Compound & Symmetry & System & Theory & Remark & Result \\
\hline
AgSnGaF6 & P3 & - & rev-vdW-DF2 & - & heat of formation -2.20 eV/atom \\
Zr$_{3}$InN (zirconium indium nitride) & Pm-3m, No. 221 & -2% strain applied along the [001] axis & HSE03 & - & calculated electronic band gap 0.00 eV \\
AgCu$_{2}$AsSO$_{3}$ & Cm, No. 8 & - & r2SCAN meta-GGA & - & O-site bond length averaged over the 4 nearest neighbours 2.127 angstrom \\
Sc-Nb-Mn-Fe compound ScNbMnFe & P4$_{2}$/mmc, No. 131 & ε$_{biax}$ = +1.5% in the (001) plane & DFT (PBEsol) & - & density of electronic states g(E) within roughly 0.2 eV on either side of the Fermi level 0.956 states/eV per atom; spin polarization near the Fermi level -44.87 %; largest local magnetic moment (spin contribution) 0.447 Bohr magnetons; energy relative to the unstrained structure 6.763 meV/atom; average in-plane stress (σ$_{xx}$ + σ$_{yy}$)/2 (tensile > 0) 4.996 GPa \\
Rb$_{2}$CdZnF$_{6}$ (rubidium cadmium zinc fluoride) & Fm-3m, No. 225 & - & PET-MAD-S 1.6 (machine-learned potential) & - & lowest zone-centre optic mode frequency (negative when imaginary) 71.62 1/cm \\
K$_{2}$InYI$_{6}$ (potassium indium yttrium iodide) & R3, No. 146 & - & PET-OMAD-S (machine-learned potential) & - & heat of formation -1.37 eV/atom \\
CrTi$_{5}$ZrN$_{7}$ (chromium titanium zirconium nitride) & R3m, No. 160 & - & DFT (PBEsol) & - & density of electronic states g(E) within roughly 0.4 eV on either side of the Fermi level 0.402 states/eV per atom; spin polarization near the Fermi level 1.21 %; largest local magnetic moment (spin contribution) 1.944 Bohr magnetons \\
Mn$_{2}$FeIr$_{2}$CoGa$_{2}$ & P-4m2, No. 115 & - & DFT (PBEsol) & - & heat of formation -0.23 eV/atom \\
Zn2AuAl & P4/mmm & - & MS1 & - & volume per atom 15.3 Å³ per atom \\
KTlBr$_{2}$ (potassium thallium bromide) & R-3m, No. 166 & - & N12 & - & volume per atom 37.0 Å³ per atom \\
C16H11ClO & P1 & +0.75% uniaxial strain along [010] & HISS & doubtful: the cell may not be fully relaxed & electron effective mass m* 5.25 m₀ \\
MnGaNO & Pca21 & - & MACE-MPA-0 (machine-learned potential) & not the ground state; without LO-TO splitting & highest-frequency Γ mode without LO–TO splitting 630 1/cm \\